First-principles data

r²SCAN run on Ba₂MgSi₂O₇ (space group No. 113) finished: electronic permittivity by r2SCAN = 2.82